First-principles data

[DFT (PBEsol)] MgGeN2 (magnesium germanium nitride) in P3m1: bulk modulus B = 139 GPa
[DFT (PBEsol)] NiSb2Te4, two-dimensional structure: electronic DOS in a window of about ±0.2 eV centered on the Fermi energy = 0.763 states/eV per atom
[DFT (PBEsol)] Li2CoGeO4 in P2/m, +2% [010] uniaxial strain: unit-cell edge length a = 5.042 Å, lattice parameter b = 2.915 Å, lattice parameter c = 5.158 Å, ρ = 4.885 g cm⁻³, mean nearest-neighbour distance = 1.982 Å, minimum first-shell coordination distance d_min of Ge = 1.873 Å
[PBE+D3(BJ)] TaPt3S2Se6 in Pm, -2% isotropic strain within the (010) plane: volume = 19.7 A^3/atom